Calculated properties

According to PBEsol + transition-state theory with r2SCAN vibrations, an iridium vacancy on the (111) face of fcc iridium (ideal cut) (remark: the same calculation in r2SCAN missed its lab check on pure metals' adatoms) has a base-10 logarithm of the defect diffusion coefficient (cm²/s) at 300 °C of -21.6, a log10[δ_s D_s (cm³/s)] at T = 100 °C of -63.5, a log10[δ_s D_s (cm³/s)] at T = 300 °C of -44.3 and a log10[δ_s D_s (cm³/s)] at T = 400 °C of -39.0. At the rev-vdW-DF2 level, the reaction Ti(CH3)* → Ti* + CH3* on Si-terminated TiSi(210) (axes b < c < a) shows a breaking Ti-C bond distance at the TS of 3.54 angstrom, a TS imaginary mode frequency with a frozen slab (absolute value) of 27 cm-1, a q_Bader(ads) at the TS of 0.24 e and a ZPE correction to E_a,fwd of -0.03 eV. At the r2SCAN-D4//ωB97X-D3(BJ) level, the gas-phase dissociative ionization e⁻ + Si(allyl)H3 → SiH3⁺ + allyl + 2 e⁻ (remark: not checked against measurements) shows a thermochemical reaction threshold ΔE(0 K) of 11.01 eV. According to ωB97M-V/SMD//B3LYP-D4, the aqueous oxidation of the Si-Si bond of SiH2(OH)-SiH2PH2 (a cluster model of phosphorus-doped silicon) by HO2⁻ (3 further explicit waters, etchant at 1 mol/L, multistep oxidation) (remark: this method missed its lab check) has a ΔG‡(25 °C, largest rise from reactants or any earlier minimum) of 32.7 kJ/mol, a per-bond log10 TST rate (rate in s⁻¹) for 1 M etchant at T = 25 °C of 7.1 and a log10 of the bimolecular Eyring rate constant per bond (L mol⁻¹ s⁻¹, 25 °C, dilute limit) of 9.3.